Computed values

When the CuCl + SiCl₃ → Cu + SiCl₄ abstraction channel in the gas phase is calculated with PBE0-D3(BJ)//ωB97X-D3(BJ) (remark: the same calculation in ωB97M-V missed its lab check on activation energies), the activation enthalpy at 298 K relative to the separated reactants on the doublet surface is -68.8 kJ/mol.

We ran PBE0-D3(BJ) on the gas-phase reaction TaEt5 + HF → TaEt4F + C2H6 (remark: not checked against measurements; the reactants first form a complex; the barrier from the reactants' complex may be much higher) and found that its enthalpy of activation, ΔH‡, at T = 298 K for a single step, with separated reactants as the zero of enthalpy is -6.9 kJ/mol and its activation entropy ΔS‡ at 298 K and 1 bar, elementary step, referenced to the isolated reactants is -154 J/(mol K).

We ran PBE0-D3(BJ) on the gas-phase reaction Ge(NiPr2)4 → GeH(NiPr2)3 + iPrN=CMe2 (remark: not checked against measurements) and found that its enthalpy of activation at 298 K (one step) is 256.4 kJ/mol and its S_TS − S_reactants at 298 K and 1 bar, single step is 7 J/(mol K).

We ran ωB97M(2)//PBE0-D3(BJ) on the gas-phase reaction TeBr2 + H2O → TeBr(OH) + HBr (remark: not checked against measurements; the barrier from the reactants' complex may be much higher) and found that its enthalpy of activation, ΔH‡, at T = 298 K for a single step, with separated reactants as the zero of enthalpy is 70.3 kJ/mol.

When the gas-phase formation of Sn(SiH₃)Cl and SiH₃Cl from SnCl₂ and Si₂H₆ by silylation is calculated with ωB97M-V//ωB97X-D3(BJ) (remark: not checked against measurements), the enthalpy of activation at 298 K (singlet pathway, from separated reactants) is 113.9 kJ/mol.

We ran PW6B95-D3(BJ)//ωB97X-D3(BJ) on the gas-phase reaction MoCp2 + SiH3OH → MoH(OSiH3)Cp2 (second reactant: a molecular model of a lone silanol, in its smallest model; surface modeled: silica) (remark: not checked against measurements) and found that its enthalpy of activation at 298 K (singlet pathway, from separated reactants) is 22.4 kJ/mol.

When the gas-phase reaction HfCl4 + H2O → HfCl3(OH) + HCl is calculated with r²SCAN-D4//PBE0-D3(BJ) (remark: not checked against measurements; the saddle lies below the separated products; the barrier from the reactants' complex may be much higher), the enthalpy of activation, ΔH‡, at T = 298 K for a single step, with separated reactants as the zero of enthalpy is 5.5 kJ/mol.

When the gas-phase silylation Al(CH3CH(CH3)O)(CH3)2 + SiH4 → Al(CH3CH(CH3)O)(SiH3)(CH3) + CH4 is calculated with CCSD(T)//ωB97X-D3(BJ) (remark: not checked against measurements), the enthalpy of activation at 298 K (singlet pathway, from separated reactants) is 156.3 kJ/mol.

When the gas-phase reaction ZnCl(NEtMe) → ZnCl(NHMe) + C2H4 is calculated with PBE0-D3(BJ) (remark: not checked against measurements), the enthalpy of activation at 298 K (one step) is 260.2 kJ/mol and the S_TS − S_reactants at 298 K and 1 bar, single step is -5 J/(mol K).

We ran r²SCAN-D4//ωB97X-D3(BJ) on the formation of Pt(SiH₃)₂Cl₂(CO) from PtCl₂(CO) and Si₂H₆ by gas-phase oxidative addition (remark: the same calculation in ωB97M-V missed its lab check on activation energies) and found that its enthalpy of activation at 298 K (singlet pathway, from separated reactants) is -77.4 kJ/mol.

We ran RPBE//PBE0-D3(BJ) on the gas-phase reaction cyclo[CH(SiI3)CHCHCHCH] → cyclo[CHCHCHCHCHI] + SiI2 (remark: the same calculation in ωB97M-V missed its lab check on main-group barriers) and found that its activation enthalpy at 298 K (one step) is 217.1 kJ/mol.

We ran CCSD(T)//PBE0-D3(BJ) on the gas-phase reaction AlHBr2 → AlBr + HBr (remark: the same calculation in ωB97M-V missed its lab check on main-group barriers) and found that its activation enthalpy at 298 K (one step) is 271.4 kJ/mol.